Simulation summary

According to LAK + Landauer transport, Mo solutes at the coherent Σ3 (112) twin, tilt axis [1-10], in bcc W (solute in place of W, solute density per area 8.13 nm⁻²) (remark: the same calculation in r2SCAN missed its lab check on pure metals' clean boundaries; the functionals differ widely on the added resistance; may not be converged) has a solute contribution to the specific grain boundary resistance of 0.040 fΩ m², a RA product of 1.15 fΩ m², a mean electron reflection probability of 45.6 % and a Landauer conductance per unit cross-sectional area of 0.3977 ×10¹⁵ S/m².